DFT results

crystal & functional & remark & solute segregation energy from the preferred site in bulk copper (negative for binding) [eV] \\
\hline
diffusion of N along the Σ9 (221)[1-10] symmetric tilt grain boundary of fcc Cu & r2SCAN meta-GGA & this method missed its lab check & -0.58 \\